{"formula": "pristine Ti(0001)", "case": "ordered monolayer of the thiol C12H26S (R-SH → RS* + ½ H2, R = dodecyl), molecular coverage 5.39 nm⁻², 2 per periodic cell", "xc": "BEEF-vdW on rev-vdW-DF2 geometries", "remark": "this kind of calculation missed its lab check; r2SCAN+rVV10's magnetism here may be an artefact; such changes were mostly too negative; without spin, though the layer may be magnetic", "ΔWF upon coating [eV]": -2.02}
{"formula": "adsorbate-free monoclinic HfO2(001) surface", "case": "ordered monolayer of the carboxylic acid C8H8O2 (R-COOH → RCOO* + H*, R = benzyl, H* on a surface anion), molecular coverage 3.79 nm⁻², 2 per periodic cell", "xc": "optB88-vdW on rev-vdW-DF2 geometries", "remark": "this kind of calculation missed its lab check; such changes were mostly too negative; the surface may rebuild to a lower form; includes a rearrangement of the surface", "coating-induced work function change Δφ from the vacuum level shift under flat-band conditions [eV]": -1.64}
{"formula": "uncoated TiN(100) substrate", "case": "ordered monolayer of the phosphonic acid C11H26NO3P (R-PO(OH)2 → RPO3H* + ½ H2, R = 11-aminoundecyl), molecular coverage 3.2 nm⁻², 2 per periodic cell", "xc": "rev-vdW-DF2", "remark": "this kind of calculation missed its lab check; such changes were mostly too negative", "ΔWF upon coating [eV]": -0.36}
{"formula": "bare AlN(10-10)", "case": "ordered monolayer of the thiol C6HF5S (R-SH → RS* + H*, R = pentafluorophenyl, H* on a surface anion), 4.32 molecules per nm², 2 per cell", "xc": "optB88-vdW on rev-vdW-DF2 geometries", "remark": "this kind of calculation missed its lab check; such changes were mostly too negative", "coating-induced work function change Δφ from the vacuum level shift under flat-band conditions [eV]": 1.06}
{"formula": "clean hexagonal La2O3(0001) slab", "case": "ordered monolayer of the sulfonic acid C12H26O3S (R-SO3H → RSO3* + H*, R = dodecyl, H* on a surface anion), molecular coverage 3.74 nm⁻², 2 per periodic cell", "xc": "rev-vdW-DF2", "remark": "this kind of calculation missed its lab check; such changes were mostly too negative; includes a rearrangement of the surface", "coating-induced work function change Δφ from the vacuum level shift under flat-band conditions [eV]": -1.12}
{"formula": "bare Cu(100)", "case": "ordered monolayer of the alcohol C12H26O (R-OH → RO* + ½ H2, R = dodecyl), 4.51 molecules per nm², 2 per cell", "xc": "r²SCAN+rVV10 on rev-vdW-DF2 geometries", "remark": "this kind of calculation missed its lab check; such changes were mostly too negative", "ΔWF upon coating [eV]": -1.14}
{"formula": "TiO2(101) (anatase, clean surface)", "case": "ordered monolayer of the phosphonic acid C11H23O3P (R-PO(OH)2 → RPO3H* + H*, R = undec-10-enyl, H* on a surface anion), molecular coverage 3.45 nm⁻², 2 per periodic cell", "xc": "BEEF-vdW on rev-vdW-DF2 geometries", "remark": "this kind of calculation missed its lab check; such changes were mostly too negative", "coating-induced work function change Δφ from the vacuum level shift under flat-band conditions [eV]": -0.84}
{"formula": "bare Pt(111)", "case": "ordered monolayer of the alkyne C12H5F17 (R-C≡CH → RCC* + ½ H2, R = 1H,1H,2H,2H-perfluorodecyl), 2.5 molecules per nm², 1 per cell", "xc": "rev-vdW-DF2", "remark": "this kind of calculation missed its lab check; such changes were mostly too negative", "ΔWF upon coating [eV]": -0.68}